Calculated properties

* fergusonite YNbO4, Te_Nb, 1 in every 8 substituted: r²SCAN+D3(BJ) M_tot per cell 1 Bohr magnetons, max. atomic spin moment m_s 0.194 Bohr magnetons
* WMo3S4Te4 (space group P-6m2), V_Mo (q = 0) (next to 6 Te), 48 atoms per supercell: r²SCAN+rVV10 (remark: doubtful) M_tot per cell 0.136 Bohr magnetons, max. atomic spin moment m_s 0.037 Bohr magnetons
* theta-Al2O3 (space group C2/m), Re substituting for Al (4-fold site), 12.5% Re: DFT (r2SCAN) M_tot per cell 2 Bohr magnetons
* 2H-NbS2, Gd_Nb, 1 in every 8 substituted: MS-B86bl (remark: doubtful) M_tot per cell 4.351 Bohr magnetons
* La2Si2O7 (space group P1), Cl_O (site 11 of 14), 1 in every 28 substituted: DFT (PBEsol) M_tot per cell 1 Bohr magnetons, max. atomic spin moment m_s 0.155 Bohr magnetons
* SiSSe (space group Cmmm), Sb_Si, 1 in every 8 substituted: r²SCAN+D3(BJ) M_tot per cell 1 Bohr magnetons, max. atomic spin moment m_s 0.177 Bohr magnetons
* RuAl2 (space group I4/mmm), Ta_Ru, 1 in every 9 substituted: DFT (PBEsol) (remark: doubtful) M_tot per cell 0.249 Bohr magnetons, max. atomic spin moment m_s 0.079 Bohr magnetons
* NaFeSO4F (space group P-1), H_O (site 4 of 4), 1 in every 16 substituted: r²SCAN+rVV10 M_tot per cell 1 Bohr magnetons, max. atomic spin moment m_s 3.489 Bohr magnetons